Sr₂Sc₂(B₂O₅)(BO₃)₂ (space group P1̄)
functional: r2SCAN+rVV10
net spin moment: 0.00 μ_B/atom